Computed values

GeH4 adsorbed on amorphous SiO2 with 4.1 Si-CH3 per nm², coverage 0.69 per nm², intact
functional: r2SCAN+rVV10
remark: one small patch, and a learned potential made the glass
distortion energy of the surface on adsorption: 0.00 eV
distortion energy of the adsorbate, E_dist,ads: 0.00 eV
E_int between the deformed adsorbate and surface: -0.29 eV
nonlocal vdW term of the adsorption energy: -0.21 eV
ΔZPVE upon adsorption: 0.03 eV
harmonic wavenumber of the highest-frequency adsorbate mode: 2187 cm-1

bare W(110), C atom (in C6H5S; bonded to 2 C and S, and to W of the surface) of reacted PhSH (split into C6H5S (on W) and H (on W)), coverage 0.88 per nm²
functional: r2SCAN ΔSCF on r2SCAN+rVV10 geometries
remark: its lab check passed, but had no case like this; other products may be lower
C 1s core-level binding energy relative to EF (calibrated against one experimental peak): 284.37 eV

a-In-Ga-O (cation ratio In:Ga = 2:1), In atom (bonded to 6 O at 2.12 to 2.28 Å) (the higher in coupling of 2 such), quenched, defect-free, sample ID 1
functional: r2SCAN meta-GGA
remark: such values missed their lab check, which had only other elements; a learned potential made the glass
indium-115 quadrupolar coupling C_Q: 138 MHz
asymmetry ηQ of the quadrupole coupling tensor: 0.76

a-In-Zn-O (cation ratio In:Zn = 1:3), Zn atom (neighbours O at 2.04, 2.06, 2.06, 2.15 and 2.17 Å; nearest metal Zn at 2.66 Å), quenched, defect-free, sample ID 3
functional: LAK ΔSCF on r2SCAN geometries
remark: not checked against measurements; a learned potential made the glass
Zn 2p chemical shift in binding energy, referenced to the average of all Zn sites in the defect-free film: 0.25 eV

the gas-phase ion-pair formation e⁻ + W(CF3)F5 → WF5⁻ + CF3⁺ + e⁻
functional: r2SCAN-D4//ωB97X-D3(BJ)
remark: not checked against measurements
thermochemical threshold at 0 K: 8.97 eV

a-Al2O3 with 7.2 F/nm², top Al atom (originally bonded to 2 O and 2 F) carrying 3 hfac (the surface has 3 F fewer), periodic surface cell, 1.11 nm² in area
functional: r2SCAN+rVV10
remark: a state may be metastable; crowded by its periodic images; one patch of a glass that a learned potential made; the surface is metastable, as it has a lower form
q_Bader(Al): 2.62 e
total Bader charge of the ligands: -2.68 e
outward movement of the Al atom: 1.83 Å
minimum Al-surface bond length: 1.81 Å
number of unbroken bonds between the Al atom and the surface: 1

reaction 2 Ru(dmbd)(CO)3(g) + 3 SiHCl3(g) → Ru2Si3(s) + 6 C2H2(g) + 6 CO(g) + H2(g) + 9 HCl(g), dmbd: 2,3-dimethylbutadiene
functional: ωB97M-V with measured sublimation enthalpies and rev-vdW-DF2's formation energy of the solid
remark: this method missed its lab check
heat of reaction at 298 K (ΔH): 20.46 eV

gaseous Ni(NH2)⁻, triplet, anion of: amidonickel
functional: ωB97X-D3(BJ)
remark: a ground state's spin is unsure
ZPE correction: 0.614 eV

the gas-phase ion-pair formation e⁻ + SnMe2(NH2) → SnMe2⁺ + NH2⁻ + e⁻
functional: PBE0-D3(BJ)//ωB97X-D3(BJ)
remark: not checked against measurements
thermochemical threshold at 0 K: 9.14 eV

amorphous 1:1:2 indium-gallium-zinc oxide, Zn atom (bonded to 4 O; 3.71 Å from the defect) at an O vacancy holding one H (charge +1; as H on metal; the missing O was bonded to 1 Ga and 2 Zn; nearest metals Zn at 1.7 Å, Zn at 1.8 Å, Ga at 2.6 Å, Zn at 3.1 Å and Ga at 3.2 Å)
functional: HSE06 on r2SCAN geometries
remark: such values missed their lab check; a learned potential made the glass
electric quadrupole interaction constant C_Q(⁶⁷Zn): 29.2 MHz

a-In-Ga-O (cation ratio In:Ga = 1:5), O atom (bonded to 1 In and 2 Ga; 3.36 Å from the defect) at interstitial H (charge -1; as H on metal; nearest metals Ga at 1.5 Å, Ga at 2.8 Å, Ga at 3.1 Å, Ga at 3.3 Å and In at 3.4 Å)
functional: LAK on r2SCAN geometries
remark: such values missed their lab check; a learned potential made the glass; usually not the lowest form at this charge
¹⁷O quadrupolar coupling constant C_Q: 5.22 MHz

Σ17 [1-10] symmetric tilt boundary with (223) boundary planes in CsCl-type NiAl
functional: RPBE
remark: not checked against measurements; may depend on the cell's size
σGB (grain boundary energy): 0.900 J m⁻²